DFT results

AgRh5Se8 (space group F-43m), Te atom occupying a Se lattice site (Te_{Se}) (next to 4 Rh), x_Te = 12.5%; r²SCAN; unit cell dimension a: 10.53 Å; average of the 4 shortest interatomic distances from the doping site: 2.613 Å; volume change per atom: 2.599 %